| Compound | Method | Length of the breaking F-P bond in the transition state [angstrom] | Transition-state imaginary-mode wavenumber with immobile slab atoms, sign dropped [cm^-1] | q_ads(TS), net Bader charge [e] | Zero-point vibrational energy correction to the forward reaction barrier [eV] |
|---|---|---|---|---|---|
| PF₃* dissociation to PF₂* + F* at the (100) surface of rhodium | rev-vdW-DF2 | 2.28 | 192 | -0.36 | -0.05 |